DFT results

A Ni_Cu center (next to 4 Cu and 8 Rh) in Rh₄Cu₅ (I4/mmm) (on 1 of 15 sublattice sites) was studied in N12, where its density of electronic states g(E) within roughly 0.4 eV on either side of the Fermi level equals 1.133 states/eV per atom.

Within PBEsol, a neutral Si vacancy (site 2 of 6) in SnSi6 (C2/m) (42-atom cell, Si-rich) (remark: doubtful) is found to have a ΔEf of 3.1 eV.

Ba2Mn3As2O2 (I4/mmm) was studied in HSE06 (remark: not the ground state), where its density of electronic states g(E) within roughly 0.2 eV on either side of the Fermi level equals 0.309 states/eV per atom, its DOS spin polarization near EF equals -42.69 % and its maximum site-projected spin moment equals 3.913 μB.

Within r2SCAN+SOC, a Nb_In center (site 2 of 2) in Ti₂In₅ (P4/mbm) (x_Nb = 10%) is found to have a density of electronic states g(E) within roughly 0.4 eV on either side of the Fermi level of 0.715 states/eV per atom.

Within LDA, ordered GaP₀.₈₇₅As₀.₁₂₅ (R3) is found to have a calculated HOMO-LUMO energy gap ΔEHL of 0.136 eV.

Within PBEsol, Sc₄FeRuPd₂ (P4/mmm) is found to have a density of electronic states g(E) within roughly 0.4 eV on either side of the Fermi level of 0.425 states/eV per atom and a mixing energy relative to Sc₂RuPd and Sc₂FePd in the P4/mmm structure of 5.180 meV per atom.

Within PBEsol, In₂AlGaNAs₃ (Aem2) is found to have a density of electronic states g(E) within roughly 0.4 eV on either side of the Fermi level of 0.067 states/eV per atom and a mixing energy relative to In₂Al₂NAs₃ and In₂Ga₂NAs₃ in the Pmm2 structure of 1.498 meV per atom.

Within PBEsol, the (010) surface of Ba2SnGe (Amm2) (5.2 Å film) is found to have a density of electronic states g(E) within roughly 0.2 eV on either side of the Fermi level of 0.443 states/eV per atom.